Simulation summary

amorphous Si3N4 with surface densities of 4.3 NH2 and 4.3 NH per nm², isopropanol adsorbed, supercell area of 1.16 nm²
functional: transition-state theory on HSE06-D3(BJ)//r²SCAN+rVV10
remark: not checked against measurements; one patch of a glass that a learned potential made; the slab has a lower form
Arrhenius E_des for intact molecular desorption at 250 °C: 0.81 eV
log10 of the rate coefficient for molecular desorption in s⁻¹ at 150 °C: 7.2
log10 of the rate coefficient for molecular desorption in s⁻¹ at 250 °C: 9.0
log10 of the rate coefficient for molecular desorption in s⁻¹ at 350 °C: 10.3
log10 of the rate coefficient for molecular desorption in s⁻¹ at 450 °C: 11.2

amorphous SiO2 with 4.1 OH per 100 Å² of surface, RuO4 adsorbed on a full inhibitor layer of trimethoxy(propyl)silane (bound by Si(nPr)(OMe)3 + H* → SiC5H13O2* + CH4O; 2.8 per nm²), supercell area of 1.45 nm²
functional: transition-state theory on r²SCAN+rVV10
remark: not checked against measurements; one patch of a glass that a learned potential made; the slab has a lower form; with estimated vibrations
Arrhenius E_des for intact molecular desorption at 250 °C: 0.26 eV
log10 of the pre-exponential factor for molecular desorption in s⁻¹ at 250 °C: 15.4
log10 of the rate coefficient for molecular desorption in s⁻¹ at 150 °C: 12.2
log10 of the rate coefficient for molecular desorption in s⁻¹ at 250 °C: 12.9

W(110) (clean surface), (cyclopentadienyl)tris(dimethylamido)hafnium adsorbed on a full inhibitor layer of butanoic acid (bound by nPrCOOH → C4H7O* + O* + ½ H2; 4.0 per nm²), less one molecule per cell,, supercell area of 1.48 nm²
functional: transition-state theory on r²SCAN+rVV10
remark: not checked against measurements; with estimated vibrations
Arrhenius E_des for intact molecular desorption at 250 °C: 1.86 eV
log10 of the pre-exponential factor for molecular desorption in s⁻¹ at 250 °C: 24.0
log10 of the rate coefficient for molecular desorption in s⁻¹ at 150 °C: 1.8
log10 of the rate coefficient for molecular desorption in s⁻¹ at 250 °C: 6.1
log10 of the rate coefficient for molecular desorption in s⁻¹ at 350 °C: 8.9

Ru(0001) (clean surface), (cyclopentadienyl)trimethoxohafnium adsorbed on a full inhibitor layer of (dimethylamino)trimethylsilane (bound by SiMe3(NMe2) → SiC5H14N* + ½ H2; 1.9 per nm²), less one molecule per cell,, supercell area of 1.57 nm²
functional: transition-state theory on optB88-vdW//r²SCAN+rVV10
remark: not checked against measurements; with estimated vibrations
Arrhenius E_des for intact molecular desorption at 250 °C: 2.16 eV
log10 of the rate coefficient for molecular desorption in s⁻¹ at 150 °C: -2.7
log10 of the rate coefficient for molecular desorption in s⁻¹ at 250 °C: 2.3
log10 of the rate coefficient for molecular desorption in s⁻¹ at 350 °C: 5.6

amorphous HfO2 with 6.7 OH per 100 Å² of surface, trimethoxy(propyl)silane adsorbed, supercell area of 1.19 nm²
functional: transition-state theory on ωB97M-V//r²SCAN+rVV10
remark: not checked against measurements; one patch of a glass that a learned potential made
Arrhenius E_des for intact molecular desorption at 250 °C: 1.55 eV
log10 of the rate coefficient for molecular desorption in s⁻¹ at 150 °C: 2.2
log10 of the rate coefficient for molecular desorption in s⁻¹ at 250 °C: 5.7
log10 of the rate coefficient for molecular desorption in s⁻¹ at 350 °C: 8.1
log10 of the rate coefficient for molecular desorption in s⁻¹ at 450 °C: 9.8

amorphous Al2O3 with 7.2 OH per 100 Å² of surface, MoOF4 adsorbed on a full inhibitor layer of acetylacetone (enol) (bound by Hacac + OH* → C5H7O2* + H2O; 3.6 per nm²), less one molecule per cell,, supercell area of 1.11 nm²
functional: transition-state theory on HSE06-D3(BJ)//r²SCAN+rVV10
remark: not checked against measurements; one patch of a glass that a learned potential made; the slab has a lower form; with estimated vibrations
Arrhenius E_des for intact molecular desorption at 400 °C: 1.09 eV
log10 of the rate coefficient for molecular desorption in s⁻¹ at 250 °C: 7.6
log10 of the rate coefficient for molecular desorption in s⁻¹ at 400 °C: 9.9
log10 of the rate coefficient for molecular desorption in s⁻¹ at 550 °C: 11.4

pristine TiN(100), tricarbonyl(cycloheptatriene)molybdenum adsorbed on a full inhibitor layer of butanal (bound by butanal → C4H7O* + ½ H2; 5.6 per nm²), less one molecule per cell,, supercell area of 1.78 nm²
functional: transition-state theory on r²SCAN+rVV10
remark: not checked against measurements; with estimated vibrations
Arrhenius E_des for intact molecular desorption at 250 °C: 0.55 eV
log10 of the pre-exponential factor for molecular desorption in s⁻¹ at 250 °C: 17.9
log10 of the rate coefficient for molecular desorption in s⁻¹ at 150 °C: 11.3
log10 of the rate coefficient for molecular desorption in s⁻¹ at 250 °C: 12.6

Mo(110) (clean surface), dicarbonyl(methylcyclopentadienyl)(nitrosyl)molybdenum adsorbed on a full inhibitor layer of acetic acid (bound by AcOH → C2H3O* + O* + ½ H2; 3.9 per nm²), supercell area of 1.54 nm²
functional: transition-state theory on optB88-vdW//r²SCAN+rVV10
remark: not checked against measurements; with estimated vibrations
Arrhenius E_des for intact molecular desorption at 250 °C: 0.78 eV
log10 of the rate coefficient for molecular desorption in s⁻¹ at 150 °C: 8.5
log10 of the rate coefficient for molecular desorption in s⁻¹ at 250 °C: 10.3
log10 of the rate coefficient for molecular desorption in s⁻¹ at 350 °C: 11.5

hydroxylated m-ZrO2(-111), bridging OH coverage 4.5 nm⁻², (1-ethyl-1,4-cyclohexadiene)(ethylbenzene)ruthenium adsorbed, supercell area of 1.33 nm²
functional: transition-state theory on ωB97M-V//r²SCAN+rVV10
remark: not checked against measurements
Arrhenius E_des for intact molecular desorption at 250 °C: 1.13 eV
log10 of the rate coefficient for molecular desorption in s⁻¹ at 150 °C: 4.8
log10 of the rate coefficient for molecular desorption in s⁻¹ at 250 °C: 7.4
log10 of the rate coefficient for molecular desorption in s⁻¹ at 350 °C: 9.1
log10 of the rate coefficient for molecular desorption in s⁻¹ at 450 °C: 10.3